DFT results

Hf2TiC3 in #164 was studied in PW91, where its density of states within about 0.4 eV of the Fermi level equals 0.153 states/eV per atom.

Co substituting for Fe in beta-FeB in Pnma (6.25% Co) was studied in GGA-PBE, where its density of states within about 0.4 eV of the Fermi level equals 0.767 states/eV per atom, its spin polarisation near the Fermi level equals -61.60 %, its net spin moment of the cell equals 17.43 μB and its largest spin moment on one atom equals 1.370 μB.

Within r²SCAN, Y on the Hf site (YHf) (next to 6 Se) in HfTaSe3Te in #6 (25% Y) (remark: doubtful) is found to have a density of states within about 0.4 eV of the Fermi level of 0.348 states/eV per atom.

Zr on the Nb site (ZrNb) (8-fold site) in Nb2W2Mo in #8 (16.7% Zr) was studied in r²SCAN, where its density of states within about 0.4 eV of the Fermi level equals 0.634 states/eV per atom.